Crystal & Symmetry & System & Theory & Result & experiment \\
\hline
TlCoBiCl$_{6}$ & P312 & - & DFT (r2SCAN) & formation enthalpy -1.12 eV/atom & - \\
Ni2B & Fm-3m & - & PET-OMat-S (machine-learned potential) & formation enthalpy -0.24 eV/atom & Ni2B (tetragonal, I4/mcm): formation enthalpy -63.8 kJ/mol, or -0.22 eV/atom (298 K) \\
Pt7Ag & Fm-3m & neutral Pt-on-Ag antisite, 32-atom cell & rev-vdW-DF2 & D(E) averaged from about 0.4 eV below to about 0.4 eV above E$_{F}$ 1.316 states/eV per atom & - \\
Fe12GaSn & P2/m & - & DFT (PBEsol) & magnetic moment 1.88 μB per atom & - \\
Nb2Te & P4/nmm & - & HSE06+D3(BJ) & theoretical VBM–CBM gap 0.00 eV & - \\
BeCdSSe & P3m1 & - & DFT (PBEsol) & Debye temperature from elastic constants 283.4 K & - \\
KVSe$_{2}$ & P6$_{3}$/mmc & - & optPBE-vdW & theoretical E$_{g}$^dir 0.582 eV & - \\
Sn3Te & P4/mmm & I substituting for Te, 1 in 8 & r2SCAN+D3(BJ) & D(E) averaged from about 0.4 eV below to about 0.4 eV above E$_{F}$ 0.432 states/eV per atom & - \\